Simulation summary

fluorite-type CoSi2 [Fm-3m], (111) surface, 15.5 Å film
functional: GGA-PBE
surface energy γ: 1.42 J/m2

TaNbCP(11-20) slab [P-6m2, hexagonal], film thickness 6.1 Å
functional: GGA-PBE
remark: doubtful: the cells may differ in a second way, such as a distortion that only some of them made, so their differences needn't come from the stated change
surface energy γ: 0.33 J/m2

rock-salt RbH [Fm-3m], (110) surface, 4.2 Å film
functional: MACE-MPA-0+D3(BJ) (machine-learned potential)
surface energy γ: 0.40 J/m2

W2MoSi6 [C222], (001) surface, 6.6 Å film
functional: GGA-PBE
remark: doubtful: it includes the strain energy of another functional's geometry
surface energy γ: 2.10 J/m2

Al2O3 [R3m], (11-20) surface, 7.5 Å film
functional: r2SCAN meta-GGA
surface energy γ: 1.76 J/m2
experimental value: Al2O3 (phase not stated): mean surface energy = 0.905 J/m² (face)

alpha-Li3N(10-10) slab, film thickness 12.5 Å
functional: r2SCAN+D3(BJ)
remark: doubtful: it includes the strain energy of another functional's geometry
surface energy γ: 0.79 J/m2

MgHf2O5(001) slab [Cmcm, orthorhombic], film thickness 15.5 Å
functional: DFT-LDA
remark: doubtful: it includes the strain energy of another functional's geometry
surface energy γ: 2.13 J/m2

Al4SiO8(001) slab [C2/m, monoclinic], film thickness 7.4 Å
functional: RPBE
remark: doubtful: it includes the strain energy of another functional's geometry
surface energy γ: 1.50 J/m2

Ni2GeSi(100) slab [P21, monoclinic], film thickness 13.8 Å
functional: GGA-PBEsol
surface energy γ: 0.76 J/m2

Sc2AlIn3N6(010) slab [C2/m, monoclinic], film thickness 9.5 Å
functional: GGA-PBE
remark: doubtful: it includes the strain energy of another functional's geometry
surface energy γ: 1.76 J/m2

bct In(001) slab, film thickness 6.7 Å
functional: PET-OMat-S (machine-learned potential)
surface energy γ: 0.33 J/m2
experimental value: In (I4/mmm): mean surface energy = 0.674 J/m² (high temperature, near melting point)

WGeSi(110) slab [P4/mmm, tetragonal], film thickness 6.9 Å
functional: GGA-PBE
remark: doubtful: it includes the strain energy of another functional's geometry
surface energy γ: 1.94 J/m2

CoAuIn4(11-20) slab [R-3m, rhombohedral], film thickness 4.5 Å
functional: r2SCAN meta-GGA
remark: doubtful: it includes the strain energy of another functional's geometry
surface energy γ: 0.84 J/m2

ScInO3(0001) slab [R-3, rhombohedral], film thickness 14.2 Å
functional: DFT-LDA
surface energy γ: 1.43 J/m2

D023 ZrAl3(100) slab, film thickness 8.0 Å
functional: GGA-PBEsol
surface energy γ: 1.87 J/m2

NaSrAs [P-62m], (10-10) surface, 20.2 Å film
functional: MACE-MPA-0 (machine-learned potential)
surface energy γ: 0.65 J/m2

wurtzite GaN(10-10) slab [P63mc, hexagonal], film thickness 11.0 Å
functional: vdW-DF-cx
remark: doubtful: it includes the strain energy of another functional's geometry
surface energy γ: 1.99 J/m2

PdNi(10-11) slab [R-3m, rhombohedral], film thickness 9.3 Å
functional: MACE-MPA-0 (machine-learned potential)
surface energy γ: 1.60 J/m2

AgCu2Sn(001) slab [Cmcm, orthorhombic], film thickness 4.4 Å
functional: PET-OMAD-S (machine-learned potential)
surface energy γ: 0.92 J/m2

delta1-MoN(11-20) slab, film thickness 7.1 Å
functional: rev-vdW-DF2
surface energy γ: 2.42 J/m2

B2 ScRu(110) slab [Pm-3m, cubic], film thickness 9.1 Å
functional: PET-MAD-S 1.6 (machine-learned potential)
surface energy γ: 2.14 J/m2

BaSrGa3Al(11-20) slab [P3m1, trigonal], film thickness 8.8 Å
functional: DFT-LDA
remark: doubtful: it includes the strain energy of another functional's geometry
surface energy γ: 1.05 J/m2

Ga3AsSb2(100) slab [Imm2, orthorhombic], film thickness 8.4 Å
functional: RPBE
remark: doubtful: it includes the strain energy of another functional's geometry
surface energy γ: 0.34 J/m2

W2FeB2(100) slab [Immm, orthorhombic], film thickness 7.9 Å
functional: GGA-PBE
surface energy γ: 3.76 J/m2

InSb-I(110) slab, film thickness 13.9 Å
functional: PET-OMat-S (machine-learned potential)
surface energy γ: 0.35 J/m2

Hf2TiC3(001) slab [Immm, orthorhombic], film thickness 14.3 Å
functional: SevenNet-0 (machine-learned potential)
surface energy γ: 3.19 J/m2

WNi(110) slab [P4/mmm, tetragonal], film thickness 5.6 Å
functional: r2SCAN meta-GGA
surface energy γ: 3.14 J/m2

2H-CuScO2(11-20) slab [P63/mmc, hexagonal], film thickness 8.0 Å
functional: SevenNet-l3i5+D3(BJ) (machine-learned potential)
surface energy γ: 1.33 J/m2

wurtzite AlN(10-10) slab, film thickness 8.1 Å
functional: PW91
remark: doubtful: it includes the strain energy of another functional's geometry
surface energy γ: 2.11 J/m2

TiCrSb2(11-20) slab [P-3m1, trigonal], film thickness 8.1 Å
functional: r2SCAN meta-GGA
remark: doubtful: it includes the strain energy of another functional's geometry
surface energy γ: 1.18 J/m2

α-SrSi2(001) slab, film thickness 8.1 Å
functional: MACE-MPA-0+D3(BJ) (machine-learned potential)
surface energy γ: 0.99 J/m2

rutile VO2 [P42/mnm], (100) surface, 4.5 Å film
functional: PET-OMat-S (machine-learned potential)
surface energy γ: 1.00 J/m2